DFT results

Within PBEsol, HfO₂:(Nb,N) in the polar Pca2₁ phase, 3.12% cation-site Nb and 1.56% anion-site N (zero external stress, one Hf₃₁NbO₆₃N SQS supercell, one domain, index 1 for the long axis and 3 for the polar axis, pointing along P relative to fluorite) (remark: not checked against measurements) is found to have a piezoelectric stress constant e33 of -1.31 C/m², a piezoelectric stress constant e31 of -1.68 C/m², a piezoelectric stress constant e32 of -1.49 C/m², a piezoelectric stress constant e15 of -0.27 C/m² and a piezoelectric stress constant e24 of 0.73 C/m². Within HSE06, polar o-ZrO₂ with 6.25% of the cations replaced by Sr, placed by filling adjacent cation planes normal to its b axis in turn, and 3.12% of the O sites vacant for compensation (fully relaxed Zr₃₀Sr₂O₆₂ supercell, single-domain, x_1 along the long axis and x_3 along P, with P referenced to fluorite) (remark: not checked against measurements) is found to have a piezoelectric stress constant e33 of -1.23 C/m², a piezoelectric stress constant e31 of -2.00 C/m², a piezoelectric stress constant e32 of -1.71 C/m², a piezoelectric stress constant e15 of -0.73 C/m² and a piezoelectric stress constant e24 of 0.34 C/m². wurtzite GaN containing 16.7 at.% lanthanum relative to total cations (0 GPa, Ga₄₀La₈N₄₈ quasirandom supercell, single configuration, one polar domain) was studied in HSE06 (remark: not checked against measurements), where its piezoelectric stress constant e33 equals 0.90 C/m², its piezoelectric stress constant e31 equals -0.51 C/m², its piezoelectric stress constant e15 equals -0.42 C/m² and its effective e31 of a clamped film equals -0.82 C/m². Within r2SCAN+rVV10, wurtzite AlN with Si on 6.25% of the cation sites and compensating vacancies on 2.08% of the cation sites ((0001) film at -3% biaxial strain, one quasi-random Al44Si3N48 cell, single domain) (remark: not checked against measurements) is found to have a piezoelectric stress constant e33 of 1.03 C/m², a piezoelectric stress constant e31 of -0.75 C/m², a piezoelectric stress constant e15 of -0.54 C/m² and an effective e31 of a clamped film of -1.00 C/m². Within LDA, hexagonal wurtzite AlN containing boron on 8.33% of cation sites, arranged as whole columns along [0001] (relaxed lattice, Al₄₄B₄N₄₈ simulation cell, single ferroelectric domain) (remark: not checked against measurements) is found to have a piezoelectric stress constant e33 of 1.66 C/m², a piezoelectric stress constant e31 of -0.64 C/m², a piezoelectric stress constant e15 of -0.31 C/m² and an effective e31 of a clamped film of -1.16 C/m². Within r2SCAN, Pca2₁ ZrO₂ with 9.38% Ba on cation sites, compensated by vacancies on 4.69% of O sites (zero external stress, one Zr₂₉Ba₃O₆₁ SQS supercell, one domain, index 1 for the long axis and 3 for the polar axis, pointing along P relative to fluorite) (remark: not checked against measurements; the polar phase is strongly distorted) is found to have a piezoelectric stress constant e33 of -1.04 C/m², a piezoelectric stress constant e31 of -0.28 C/m², a piezoelectric stress constant e32 of -1.17 C/m², a piezoelectric stress constant e15 of 0.19 C/m² and a piezoelectric stress constant e24 of 0.44 C/m². HfO₂:(Gd,F) in the polar Pca2₁ phase, 3.12% cation-site Gd and 1.56% anion-site F (zero external stress, one Hf₃₁GdO₆₃F SQS supercell, one domain, index 1 for the long axis and 3 for the polar axis, pointing along P relative to fluorite) was studied in r2SCAN (remark: not checked against measurements), where its piezoelectric stress constant e33 equals -1.29 C/m², its piezoelectric stress constant e31 equals -1.81 C/m², its piezoelectric stress constant e32 equals -1.45 C/m², its piezoelectric stress constant e15 equals -0.29 C/m² and its piezoelectric stress constant e24 equals 0.62 C/m². Hf₀.₅Zr₀.₅O₂ in the polar orthorhombic Pca2_1 structure with Al replacing 3.12% and Ga replacing 3.12% of the cations, charge-balanced by vacancies on 1.56% of the O sites (zero external stress, one Hf₁₅Zr₁₅AlGaO₆₃ SQS supercell, one domain, index 1 for the long axis and 3 for the polar axis, pointing along P relative to fluorite) was studied in LDA (remark: not checked against measurements), where its piezoelectric stress constant e33 equals -1.51 C/m², its piezoelectric stress constant e31 equals -1.17 C/m², its piezoelectric stress constant e32 equals -1.46 C/m², its piezoelectric stress constant e15 equals -0.26 C/m² and its piezoelectric stress constant e24 equals 1.01 C/m².